First-principles data

Rh2HfGa (space group I4/mmm), (112) surface by r²SCAN => surface energy 1.77 J/m²
MnMg2F6 (space group P-31m) by r²SCAN+rVV10 => energy of formation -3.52 eV per atom